{"formula": "FeBC", "sg": "P63mc", "xc": "r2SCAN+rVV10", "total magnetic moment per atom [μ_B/atom]": 0.98}
{"formula": "WMoSSe3", "sg": "P3m1", "xc": "WC", "remark": "doubtful: it includes the strain energy of another functional's geometry", "ΔHf [eV per atom]": -0.71}
{"formula": "Li3N", "sg": "P6/mmm", "case": "+1% biaxial strain in the (0001) plane", "xc": "PBEsol", "remark": "doubtful", "⟨ε∞⟩": 5.932, "directionally averaged long-wavelength refractive index": 2.436, "measured": "unstrained Li3N (P6/mmm): refractive index = 2.12 (at 589 nm)"}
{"formula": "RbI", "sg": "Pm-3m", "case": "on the lattice of CsI", "xc": "PBEsol+SOC", "remark": "doubtful", "hole effective mass (harmonic mean over directions) [m0]": 1.968}
{"formula": "VNi2", "sg": "I4/mmm", "xc": "PBE", "density of states N(E) averaged over approximately EF ± 0.2 eV [states/eV per atom]": 0.777, "⟨vF⟩ [10⁵ m/s]": 2.307}
{"formula": "1T'-MoTe2", "case": "+0.5% uniaxial strain along [010]", "xc": "r2SCAN+D3(BJ)", "density of states N(E) averaged over approximately EF ± 0.4 eV [states/eV per atom]": 0.308, "strain energy Es [meV atom⁻¹]": 0.187, "σ_uniaxial (tensile > 0) [GPa]": 0.425}
{"formula": "SrAsFeReO6", "sg": "R3", "xc": "PBE", "total magnetic moment per atom [μ_B/atom]": 0.20}
{"formula": "MnNa2Ge3O9", "sg": "P63/m", "xc": "PBE+U", "ΔHf [eV per atom]": -2.02}